First-principles data

We ran PBEsol+D3(BJ) on stannite CuZn2GaSe4 in I-42m and found that its calculated minimum direct band gap is 0.509 eV. We ran DFT-r2SCAN on cubic Nb6SnBi in Pm-3 and found that its density of electronic states g(E) within roughly 0.2 eV on either side of the Fermi level is 1.143 states/eV per atom. When tetragonal MnFe2Al3 in P4/mmm is calculated with DFT-HSE06, the density of electronic states g(E) within roughly 0.2 eV on either side of the Fermi level is 0.219 states/eV per atom and the degree of spin polarisation around E_F is 4.03 %. We ran DFT-PBEsol on orthorhombic La2TiO5 in Cmcm and found that its E_form is -3.28 eV per atom. We ran DFT-r2SCAN on monoclinic In2AlPAs2 in Cm and found that its E_form is -0.48 eV per atom. We ran DFT-HSE06 on monoclinic antimony telluride in P2_1/m and found that its E_form is -0.10 eV per atom. Measurements on Sb2Te3 (rhombohedral, R-3m) find a formation enthalpy of -56.5 kJ/mol (298 K). We ran DFT-r2SCAN on monoclinic K3RbIn2Sb2 in Pm and found that its volume per atom is 37.6 Å³/atom. When Ni3CuPt2 in C2/m is calculated with DFT-r2SCAN, the calculated density is 13.81 g/cm^3, the average nearest-neighbor distance is 2.572 angstrom, the lattice parameter a is 4.568 angstrom, the lattice parameter b is 7.913 angstrom, the c-axis lattice parameter is 4.455 angstrom and the conventional unit cell angle β is 109.8 deg.